compound	space group	case	functional	remark	result
Ir₂Co	C2/m	(100) slab, thickness t = 18.6 Å	DFT-r2SCAN	-	average distance from each atom to its closest neighbor 2.559 Å; geometric slab thickness excluding atomic radii 17.44 Å; closest atom–atom distance 2.507 Å
PdCoGe	P-62m	neutral Co-on-Ge antisite (Co_Ge) (next to 3 Co, 2 Ge and 6 Pd), pure-element reservoirs, 27-atom supercell	DFT-PBEsol	not the ground state	E_form 1.31 eV